Q: What does r2SCAN give for a lattice W atom given an initial recoil energy in WSe2 (2H stacking, CN = 6 (Se), 150-atom cell, 0 K, cell parameters from r2SCAN+rVV10, launched in the [-0.32 1 -0.68 -0.47] direction, 16° off the nearest bond, miss distance 0.7 Å from the Se atom 2.4 Å in front, one MD trajectory, 29.7 eV PKA) (remark: not checked against measurements)?
A: The total formation energy of the relaxed residual defects is 8.56 eV.

Q: What does r2SCAN give for a lattice Sb atom given an initial recoil energy in Sb2Te3 (tetradymite structure, recoiling atom with 6 Te bonds, 140-atom supercell, 0 K, at the r2SCAN+rVV10 lattice, PKA moving along [-0.84 1 -0.16 -0.28], 14° from the nearest bond, trajectory line 0.8 Å from the Te atom 3.1 Å ahead, single trajectory, PKA energy 10.9 eV) (remark: not checked against measurements)?
A: The total formation energy of the relaxed residual defects is 1.11 eV.

Q: What does r2SCAN give for a lattice In atom given an initial recoil energy in cubic InP (space group F-43m) (one simulation of a primary knock-on atom with 4 bonds to phosphorus, 0 K cell of 144 atoms, launched with 11.9 eV roughly 3° off [111] and 3° from head-on toward a bonded neighbor, launch line passing 0.1 Å from the phosphorus atom 2.5 Å ahead) (remark: not checked against measurements)?
A: The total formation energy of the relaxed residual defects is 7.54 eV.

Q: What does HSE06 on r²SCAN geometries give for a lattice Mo atom given an initial recoil energy in MoS2 (2H stacking, CN = 6 (S), 150-atom cell, 0 K, cell parameters from r2SCAN+rVV10, launched in the [1 -0.71 -0.29 -0.73] direction, 24° off the nearest bond, miss distance 1.0 Å from the S atom 2.2 Å in front, one MD trajectory, 20.6 eV PKA) (remark: not checked against measurements; run without spin, though a magnetic state lies lower)?
A: The total formation energy of the relaxed residual defects is 9.37 eV.